Simulation summary

With PBE, we obtain for a neutral interstitial H atom (H_i) in rock-salt zirconium nitride (32-atom host supercell, Zr-rich regime) an energy of formation of 1.4 eV. Calculations on a neutral missing W atom (VW) (site 1 of 2) in monoclinic WSeS (tungsten sulfoselenide) (C2/m) (24 atoms per supercell, pure elements as reference) with PET-OMat-S+D3(BJ) (machine-learned potential) yield an energy of formation of 5.3 eV. Calculations on a neutral Zn vacancy in MgZnO2 (P3m1) (under +2% of biaxial strain in the (0001) plane, 36-atom cell, from the pure elements) with PET-OMat-S (machine-learned potential) yield an energy of formation of 5.5 eV. Calculations on a neutral missing O atom (VO) (site 3 of 3) in orthorhombic As2O5 (arsenic(V) oxide) (Fdd2) (28-atom host supercell, O-rich regime) with MACE-MPA-0 (machine-learned potential) yield an energy of formation of 2.5 eV. With PET-MAD-S 1.6 (machine-learned potential), we obtain for a neutral missing Ge atom (VGe) (site 2 of 5) in monoclinic Ge5Si3 (Cm) (32-atom host supercell, Si-rich regime) an energy of formation of 3.0 eV. Calculations on a neutral Ag vacancy in LiAg3 (P63/mmc) (24-atom cell, Ag-rich) with PET-OMat-S (machine-learned potential) yield an energy of formation of 0.8 eV. With PBE, we obtain for a neutral Cu interstitial in Pb2SnO3 (P21/m) (24-atom cell, from the pure elements) (remark: doubtful: it includes the strain energy of another functional's geometry) an energy of formation of 2.2 eV. With PBE, we obtain for a neutral missing In atom (VIn) (site 1 of 2) in monoclinic InAl2N3 (Cm) (36 atoms per supercell, pure elements as reference) an energy of formation of 5.4 eV. With optB88-vdW, we obtain for neutral antisite Ge on the Si sublattice (GeSi) in rhombohedral Ru4Ge3Si (R3) (32 atoms per supercell, pure elements as reference) (remark: doubtful: it includes the strain energy of another functional's geometry) an energy of formation of 0.8 eV. Calculations on a neutral missing Se atom (VSe) (6-fold site) in monoclinic LiAsSe2 (C2/m) (32 atoms per supercell, pure elements as reference) with r2SCAN (remark: doubtful: it includes the strain energy of another functional's geometry) yield an energy of formation of 0.9 eV. Calculations on a neutral B-on-Zn antisite in Mg6Zn2BN (P4/mmm) (40-atom cell, from the pure elements) with BLYP (remark: doubtful: it includes the strain energy of another functional's geometry) yield an energy of formation of 1.4 eV. With PBE, we obtain for the neutral Nb self-interstitial (Nb_i) in hexagonal Nb5Si3 (pentaniobium trisilicide) (P63/mcm) (32-atom host supercell, Si-rich regime) an energy of formation of 3.7 eV. Calculations on a neutral interstitial Li atom (Li_i) in trigonal WSiC2 (P3m1) (32 atoms per supercell, pure elements as reference) with PBEsol yield an energy of formation of 0.8 eV. With LDA, we obtain for the neutral Se self-interstitial (Se_i) in rhombohedral SnGeSSe (R3m) (28 atoms per supercell, pure elements as reference) an energy of formation of 2.1 eV. Calculations on a neutral H interstitial in SnGeO4 (P2/c) (24-atom cell, from the pure elements) with LDA (remark: doubtful: it includes the strain energy of another functional's geometry) yield an energy of formation of 0.8 eV. With MACE-MPA-0 (machine-learned potential), we obtain for a neutral interstitial H atom (H_i) in monoclinic LuScSi2O7 (C2) (33 atoms per supercell, pure elements as reference) an energy of formation of 0.4 eV. Calculations on the neutral Sb self-interstitial (Sb_i) in pyrite-type palladium diantimonide (24-atom host supercell, Pd-rich regime) with PBEsol yield an energy of formation of 3.7 eV. With PBE, we obtain for neutral antisite Zn on the Te sublattice (ZnTe) (next to 1 Cd and 3 Zn) in trigonal CdZnTe2 (P3m1) (36 atoms per supercell, pure elements as reference) an energy of formation of 3.2 eV. Calculations on a neutral missing N atom (VN) (next to 1 In, 3 Sc and 2 Y) in tetragonal YSc2InN4 (I-4m2) (32 atoms per supercell, pure elements as reference) with PET-OMat-S+D3(BJ) (machine-learned potential) yield an energy of formation of 3.1 eV. With PBEsol, we obtain for a neutral missing Ta atom (VTa) in hexagonal TaMoC2 (P-6m2) (36 atoms per supercell, pure elements as reference) an energy of formation of 5.0 eV. With PBEsol, we obtain for a neutral Sc vacancy (site 2 of 2) in LaSc2BiO6 (R3) (30-atom cell, from the pure elements) an energy of formation of 11.0 eV. With r2SCAN+rVV10, we obtain for a neutral missing Sn atom (VSn) in antiperovskite Ca3SnO (35 atoms per supercell, pure elements as reference) an energy of formation of 4.7 eV. With PBEsol, we obtain for a neutral missing Ti atom (VTi) (site 2 of 2) in hexagonal Ti4InAlC2 (P-6m2) (32 atoms per supercell, pure elements as reference) (remark: doubtful: it includes the strain energy of another functional's geometry) an energy of formation of 5.4 eV. With MACE-MPA-0 (machine-learned potential), we obtain for a neutral missing O atom (VO) in rhombohedral Li2NbSbO6 (R-3) (40 atoms per supercell, pure elements as reference) (remark: doubtful: the cells may differ in a second way, such as a distortion that only some of them made, so their differences needn't come from the stated change) an energy of formation of 2.9 eV.